First-principles data

Compound; Symmetry; Case; measured; Method; Remark; Result
intermetallic Ca2MgAg; Cmmm; -; -; HSE06; -; calculated energy band gap 0.00 eV
sodium molybdenum thallium fluoride (NaMoTl2F6); Fm-3m; under biaxial strain of -1% in the (111) plane; -; r2SCAN; without LO-TO splitting; highest optical phonon frequency at Γ 535 cm-1
Cs3KAu2AsP; Pm; -; -; r2SCAN; -; average volume per atom 34.6 Å^3/atom
Ag2In2Se3S; Pm; +1% uniaxial strain along [010]; -; OFR2; -; average volume per atom 26.8 Å^3/atom
lithium thallium oxide (LiTlO2); P3m1; -; -; r2SCAN; -; hole effective mass m_h* harmonically averaged over directions 1.023 m_e
calcium silver indium selenide (CaAgInSe3); Cm; -; -; optB86b-vdW; doubtful; hole effective mass m_h* harmonically averaged over directions 0.774 m_e
lanthanum gold sulfide (La3AuS6); P-1; (001)-plane biaxial strain: -3.6%, cell clamped out of plane; -; HSE06; -; calculated energy band gap 1.55 eV
V; Im-3m; -; electron–phonon coupling constant 0.6 (bcc); r2SCAN; doubtful; "electron-phonon coupling strength λ 1.914; electron mean free path λ (300 K) 1.332 nm"
ordered CuInS0.5Te0.5Se; C2; -; -; MS1; -; average volume per atom 25.0 Å^3/atom
intermetallic Pt7Ni; Fm-3m; under biaxial strain of +2% in the (001) plane; -; MACE-MPA-0 (machine-learned potential); -; "strain energy 6.929 meV per atom; mean biaxial stress (tension positive) 3.395 GPa"
Ba2GeI6; R-3m; -; -; optB88-vdW; -; wavenumber of the lowest-lying optical phonon at the Brillouin zone centre (negative if imaginary) 19.88 cm-1
NaAlSTe; I212121; -; -; r2SCAN; -; static ε_r 8.0
strontium iron sulfide (SrFe2S4); I4/m; same cell size and shape as BaFe2S4; -; SevenNet-l3i5 (machine-learned potential); without LO-TO splitting; highest optical phonon frequency at Γ 439 cm-1
beta-Ga2O3; -; under biaxial strain of -3% in the (001) plane; -; r2SCAN; -; "strain energy 20.55 meV per atom; mean biaxial stress (tension positive) -9.666 GPa"
ordered PbCdSe0.5S0.5Te; Pm; -; -; PBEsol; -; "VRH shear modulus G 20.10 GPa; VRH Young's modulus 53.47 GPa; ν_H 0.330; longitudinal sound velocity v_l (polycrystalline) 3.199 km s⁻¹; transverse acoustic velocity v_T in polycrystalline form 1.612 km s⁻¹; θ_D^el 179.4 K"
ordered Mg0.25Hg0.25Zn0.5S; P3m1; -; -; HSE03; -; electron band mass 0.19 m_e
cubic CsCdCl3; -; -; -; PBEsol; -; "VRH shear modulus G 16.05 GPa; VRH Young's modulus 41.85 GPa; elastic modulus C11 64.22 GPa; elastic modulus C12 21.18 GPa; elastic modulus C44 13.17 GPa"
Ga2Al2N3P; P3m1; -; -; PET-OMat-S (machine-learned potential); -; "elastic modulus C44 72.42 GPa; ν_H 0.263; Vickers hardness (empirical model) 11.70 GPa; longitudinal sound velocity v_l (polycrystalline) 7.544 km s⁻¹; transverse acoustic velocity v_T in polycrystalline form 4.281 km s⁻¹; θ_D^el 601.4 K"
K2CdSiO4; I-4; -; -; PBEsol; -; E_form -2.05 eV atom⁻¹
intermetallic Fe3NiCo2; Cmmm; -; -; HSE06; doubtful: the cell isn't fully relaxed; calculated energy band gap 0.00 eV
Ti3C2N; I4/mmm; -; -; PBEsol; -; "D(E) averaged from about 0.2 eV below to about 0.2 eV above E_F 0.265 states/eV per atom; VRH shear modulus G 206.9 GPa; VRH Young's modulus 497.6 GPa; elastic modulus C11 542.2 GPa; elastic modulus C12 165.5 GPa; elastic modulus C13 126.6 GPa"
ordered CaS0.5Se0.5; R-3m; under biaxial strain of -1.5% in the (0001) plane; -; PET-OMAD-S (machine-learned potential); -; average volume per atom 23.3 Å^3/atom
intermetallic Ti4RhAu; P4/mmm; -; -; PBEsol; -; E_form -0.50 eV atom⁻¹
ordered Sn0.5Ge0.25Si0.25; Fmm2; under biaxial strain of -1% in the (100) plane; -; r2SCAN; -; "D(E) averaged from about 0.2 eV below to about 0.2 eV above E_F 0.073 states/eV per atom; strain energy 1.960 meV per atom; mean biaxial stress (tension positive) -1.022 GPa"
intermetallic YPd2Sn; Fm-3m; -; -; PET-MAD-S 1.6 (machine-learned potential); -; wavenumber of the lowest-lying optical phonon at the Brillouin zone centre (negative if imaginary) 52.62 cm-1
ordered TiTa0.5Nb0.5Ge; P-4m2; -; -; revTPSS; -; D(E) averaged from about 0.2 eV below to about 0.2 eV above E_F 0.575 states/eV per atom
cesium indium bismuth chloride (Cs2InBiCl6); Fm-3m; -; -; HSE06; -; calculated direct band gap 1.911 eV
potassium lithium cadmium sulfide (KLiCdS2); P2/c; -; -; MACE-MPA-0 (machine-learned potential); -; average volume per atom 27.6 Å^3/atom
magnesium indium aluminum telluride (MgInAlTe4); I-4; -; -; HISS+SOC; -; "elastic modulus C13 23.61 GPa; elastic modulus C33 41.72 GPa; elastic modulus C44 22.82 GPa; ν_H 0.267; longitudinal sound velocity v_l (polycrystalline) 3.179 km s⁻¹; transverse acoustic velocity v_T in polycrystalline form 1.792 km s⁻¹"
cesium silver thallium chloride (CsAg2TlCl4); P2/m; -; -; r2SCAN; -; "wavenumber of the lowest-lying optical phonon at the Brillouin zone centre (negative if imaginary) 18.78 cm-1; ⟨ε_∞⟩ 3.802; n_∞ (orientational average) 1.950"
Zn2TiSe2S2; Fmm2; -; -; PET-OMat-S (machine-learned potential); -; wavenumber of the lowest-lying optical phonon at the Brillouin zone centre (negative if imaginary) 62.08 cm-1
gold aluminum sulfide (AuAlS2); C2/c; -; -; rev-vdW-DF2; -; electron band mass 0.27 m_e